Simulation summary

Formula	System	Method	Remark	Q_Bader of Ru (ground state) [e]	Bader atomic charge q(Ru) in the core-hole final state, hole charge counted [e]
Ru(0001) with a quarter monolayer of atomic oxygen adsorbed at hcp hollows in a (2×2) arrangement	surface Ru atom (bonded to 9 Ru, and to S of the adsorbate; 1.2 Å below the adsorbate-free surface's top heavy atom) beside intact adsorbed MeSH, coverage 0.99 × 10¹⁴ cm⁻²	r2SCAN on r2SCAN+rVV10 geometries	-	0.04	-0.26
RuAl(110) (clean surface)	surface Ru atom (bonded to 6 Al and 4 Ru, and to N and Sn of the adsorbate; 0.2 Å above the adsorbate-free surface's top heavy atom; one of 2 alike) beside intact adsorbed Sn(NMe2)4, coverage 1.00 × 10¹⁴ cm⁻²	r2SCAN on r2SCAN+rVV10 geometries	partly dissociated, with a bond stretched by over 18%; at best metastable, as a reacted form is lower	-1.27	-1.19